Calculated properties

Within transition-state theory on rev-vdW-DF2//r2SCAN+rVV10, the etch step (*NH)2(*O)Si(OH) + HF(g) + HF(g) → (*NH)2SiF(OH) + *OH + HF(g) (HF breaking the Si-O back bond, with a second HF as the proton's relay) on Si2N2O (amorphous, surface groups per nm²: 1.7 NH2, 3.4 OH, 3.4 NH) (at the Si atom initially bonded to two O (1.62, 1.66 Å) and two N (1.70, 1.73 Å), 1.66 Å bond cleaved, 1.18 nm² surface cell) (remark: r2SCAN+rVV10 missed its lab check on barriers; a higher saddle may lie on the way; a lower path may exist; its edge-sharing tetrahedra may be unusually reactive; one patch of a glass that a learned potential made; one site of one small amorphous model; the surface is metastable, as it has a lower form) is found to have a log10 of the rate constant of crossing the barrier in s⁻¹ (from the adsorbed state, 25 °C) of -32.3, a log10 of the rate constant of crossing the barrier in s⁻¹ (from the adsorbed state, 250 °C) of -13.0 and a log10 of the rate constant of crossing the barrier in s⁻¹ (from the adsorbed state, 600 °C) of -2.8.